Compound, Space group, Method, Remark, Lattice contribution to the linear electro-optic coefficient r41 [pm/V], Lattice contribution to the linear electro-optic coefficient r63 [pm/V]
tetragonal Zn2GeSe4, I-42m, r2SCAN meta-GGA, signs depend on the cell's orientation, 0.45, -0.10